First-principles data

Formula  Space group  Theory  Remark  Formation energy [eV per atom]
CuGaO2  P4mm  LDA  doubtful: it includes the strain energy of another functional's geometry  -0.94
Cs2RbAgF6  Fm-3m  PBE+D4  -  -2.10
ordered Ta0.5Nb0.5Sb  Imm2  LDA  -  -0.12
Ta3Ag  Pm-3n  PET-OMat-S (machine-learned potential)  -  0.24